formula & space group & case & functional & remark & result \\
\hline
Ru & P6$_3$/mmc, hexagonal & Br hopping between interstitial positions, in the fastest direction, within the (001) plane, under 1 bar each of HBr and H2, as if the solution stayed dilute and no compound formed & r2SCAN+rVV10 + harmonic transition-state theory on rescaled r2SCAN geometries and vibrations & not checked against measurements; the small cell strains the interstitial, raising its energy; the small cell strains the saddle, raising its energy & log10 P (permeability in atoms/m/s, T = 100 °C) -127.6; log10 P (permeability in atoms/m/s, T = 400 °C) -63.3; log10 P (permeability in atoms/m/s, T = 800 °C) -33.4 \\
Cu & Fm$\bar{3}$m, cubic & O hopping between interstitial positions, under 1 bar of O2, as if the solution stayed dilute and no compound formed & r2SCAN + harmonic transition-state theory & this method missed its lab check on diffusivities & log10 P (permeability in atoms/m/s, T = 100 °C) 8.8; log10 P (permeability in atoms/m/s, T = 400 °C) 12.9; log10 P (permeability in atoms/m/s, T = 800 °C) 14.9 \\
NTi & Fm$\bar{3}$m, cubic & Ar hopping between interstitial positions, at rest Ar takes a site of N and pushes that atom out, under 1 bar of Ar, as if the solution stayed dilute and no compound formed & RPBE + harmonic transition-state theory on rescaled r2SCAN geometries and vibrations & not checked against measurements; the small cell strains the interstitial, raising its energy; the small cell strains the saddle, raising its energy & log10 P (permeability in atoms/m/s, T = 100 °C) -199.3; log10 P (permeability in atoms/m/s, T = 400 °C) -103.7; log10 P (permeability in atoms/m/s, T = 800 °C) -59.3 \\
IrSi & Pnma & H migration by the interstitial mechanism, no tunneling, in the fastest direction, along [010], under 1 bar of H2, as if the solution stayed dilute and no compound formed & PBEsol + harmonic transition-state theory on rescaled r2SCAN geometries and vibrations & not checked against measurements & log10 P (permeability in atoms/m/s, T = 100 °C) 7.3; log10 P (permeability in atoms/m/s, T = 400 °C) 12.6; log10 P (permeability in atoms/m/s, T = 800 °C) 15.1 \\
Al$_2$Au & Fm$\bar{3}$m, cubic & H hopping between interstitial positions, no tunneling, under 1 bar of H2, as if the solution stayed dilute and no compound formed & r2SCAN+rVV10 + harmonic transition-state theory on rescaled r2SCAN geometries and vibrations & not checked against measurements; rough, as the barrier is comparable to kT & log10 P (permeability in atoms/m/s, T = 100 °C) 4.9; log10 P (permeability in atoms/m/s, T = 400 °C) 11.2; log10 P (permeability in atoms/m/s, T = 800 °C) 14.1 \\
Al$_3$Ti & I4/mmm, tetragonal & C hopping between interstitial positions, in the fastest direction, nearly isotropic, under 1 bar each of CH4 and H2, as if the solution stayed dilute and no compound formed & PBEsol + harmonic transition-state theory on rescaled r2SCAN geometries and vibrations & not checked against measurements; beyond the dilute limit, so only a formal value & log10 P (permeability in atoms/m/s, T = 800 °C) 12.3 \\
AlNi & Pm$\bar{3}$m, cubic & N hopping between interstitial positions, under 1 bar each of NH3 and H2, as if the solution stayed dilute and no compound formed & r2SCAN + harmonic transition-state theory & not checked against measurements & log10 P (permeability in atoms/m/s, T = 100 °C) -12.1; log10 P (permeability in atoms/m/s, T = 400 °C) 3.9; log10 P (permeability in atoms/m/s, T = 800 °C) 11.5 \\
TaN & P-62m & O migration by the interstitial mechanism, on the way O takes a site of N and pushes that atom out, in the fastest direction, along [001], under 1 bar of O2, as if the solution stayed dilute and no compound formed & RPBE + harmonic transition-state theory on rescaled r2SCAN geometries and vibrations & not checked against measurements; a lower path may have been missed; beyond the dilute limit, so only a formal value & log10 P (permeability in atoms/m/s, T = 100 °C) -19.8; log10 P (permeability in atoms/m/s, T = 400 °C) -2.8; log10 P (permeability in atoms/m/s, T = 800 °C) 5.1 \\
SiTi & Pnma, orthorhombic & O hopping between interstitial positions, in the fastest direction, along [010], under 1 bar each of H2O and H2, as if the solution stayed dilute and no compound formed & r2SCAN + harmonic transition-state theory & not checked against measurements & log10 P (permeability in atoms/m/s, T = 100 °C) -2.4; log10 P (permeability in atoms/m/s, T = 400 °C) 7.6; log10 P (permeability in atoms/m/s, T = 800 °C) 12.4 \\
Al$_2$Cu & I4/mcm, tetragonal & N hopping between interstitial positions, in the fastest direction, along [001], under 1 bar of N2, as if the solution stayed dilute and no compound formed & r2SCAN+rVV10 + harmonic transition-state theory on rescaled r2SCAN geometries and vibrations & not checked against measurements; beyond the dilute limit, so only a formal value & log10 P (permeability in atoms/m/s, T = 100 °C) 15.1; log10 P (permeability in atoms/m/s, T = 400 °C) 16.4; log10 P (permeability in atoms/m/s, T = 800 °C) 17.1 \\
Pd2Si & P-62m & N migration by the interstitial mechanism, in the fastest direction, along [001], under 1 bar of N2, as if the solution stayed dilute and no compound formed & r2SCAN + harmonic transition-state theory & not checked against measurements; one saddle of the network is mostly a move of host atoms, with an assumed prefactor & log10 P (permeability in atoms/m/s, T = 100 °C) -23.3; log10 P (permeability in atoms/m/s, T = 400 °C) -5.1; log10 P (permeability in atoms/m/s, T = 800 °C) 3.4 \\
WN & Pm-3m & H migration by the interstitial mechanism, no tunneling, under 1 bar of H2, as if the solution stayed dilute and no compound formed & r2SCAN + harmonic transition-state theory & not checked against measurements & log10 P (permeability in atoms/m/s, T = 100 °C) -6.2; log10 P (permeability in atoms/m/s, T = 400 °C) 5.3; log10 P (permeability in atoms/m/s, T = 800 °C) 10.7 \\